Simulation summary

TaHfTiSe<sub>6</sub> (#156); r2SCAN+rVV10; lattice parameter a 3.599 Å; c 18.53 Å; density 7.040 g/cm3; nearest-neighbor distance averaged over all atoms 2.604 Å
Ba6As3P (Cm); r2SCAN; m<sub>e</sub>* 0.37 mₑ
Hf2TaMoGe2 (Pmc21); vdW-DF-C09 (remark: doubtful: it includes the strain energy of another functional's geometry); formation energy per atom -0.62 eV atom⁻¹
Sn3CGe2 (P-4m2), +1.5% uniaxial strain along [001], other dimensions held; PBEsol; N(E) within ~0.4 eV of E<sub>F</sub> 0.178 states/eV per atom; strain energy 1.397 meV atom⁻¹; uniaxial stress (+ tensile, − compressive) 1.501 GPa
GaFeRbF<sub>6</sub> (#149), +2.4% shear strain between [0001] and [1-100]; PBEsol+DMFT; maximum dynamically screened moment of a d shell in the paramagnetic state 3.925 μB; maximum instantaneous local moment of a d shell 3.934 μB
Cr<sub>3</sub>Sn<sub>2</sub>Te<sub>8</sub> (#12); r2SCAN; calculated bandgap energy 0.00 eV
NiCo<sub>3</sub>Fe<sub>4</sub> (#47); SCAN; N(E) within ~0.2 eV of E<sub>F</sub> 0.752 states/eV per atom; spin polarization near the Fermi level -64.92 %; maximum spin magnetic moment on a single atom 3.020 μB
Fe5Co6Pb (Immm); r2SCAN; V/N 12.4 Å³/atom